First-principles data

RbReN2F2 (C2/c, No. 15)
functional: GGA-PBEsol
remark: doubtful
mean clamped-ion dielectric constant: 6.522